Simulation summary

Formula & System & Method & Remark & Result \\
\hline
near-interfacial V_O in an amorphous HfO$_{2}$/In$_{3}$GaZn$_{2}$O$_{8}$ bilayer, both layers amorphous & site with 2 Hf and 1 Zn neighbors in amorphous HfO$_{2}$, 2.0 Å away from interface 1 & TASK & one site in one model; a metastable level in HSE06; the carrier is trapped on other atoms nearby; not converged with the cell's size; the same calculation in HSE06 missed its lab check & thermodynamic transition level ε(+1/0) relative to the valence band maximum of amorphous In$_{3}$GaZn$_{2}$O$_{8}$ 1.81 eV \\
an O vacancy with added H near the interface of amorphous Al2O3 on amorphous In3GaZn2O8 & 0.4 Å into the amorphous Al2O3 from interface 2 & TASK & one site in one model; the passivant doesn't stay bonded at the defect; a nearby site is lower; a lower state of another sort isn't counted; includes a wider rearrangement of the stack; its depth differs with its charge; the same calculation in HSE06 missed its lab check & thermodynamic transition level ε(+3/+1) relative to the valence band maximum of amorphous In$_{3}$GaZn$_{2}$O$_{8}$ 1.33 eV \\